Computed values

Cu3Si3Ti (Cmcm) by DFT (r2SCAN) → ΔEf -0.16 eV atom⁻¹
CaCuO2 (Cmmm) by r²SCAN+U+rVV10 → ΔEf -2.02 eV atom⁻¹
CaMnN3Ti (Pnma) by r²SCAN+rVV10 → ΔEf -1.36 eV atom⁻¹
Al3B (P-3), no spin by DFT (r2SCAN) → ΔEf 0.12 eV atom⁻¹
NbO4Pd (I4/mcm) by DFT (r2SCAN) → ΔEf -1.75 eV atom⁻¹
HfO5ScY (Cc) by DFT (r2SCAN) → ΔEf -3.71 eV atom⁻¹
AgCu3S8 (C2/m) by r²SCAN+rVV10 → ΔEf -0.17 eV atom⁻¹
CrY (Pbcm) by DFT (r2SCAN) → ΔEf 0.07 eV atom⁻¹
As2Ge3Se3 (R3m) by r²SCAN+rVV10 → ΔEf -0.14 eV atom⁻¹
Co2CrNb (Cmcm), no spin by DFT (r2SCAN) → ΔEf 0.24 eV atom⁻¹
beryllium diphosphide (I41/amd) by DFT (r2SCAN) → ΔEf -0.34 eV atom⁻¹
Ga2RuO5 (Pc) by DFT (r2SCAN) → ΔEf -1.71 eV atom⁻¹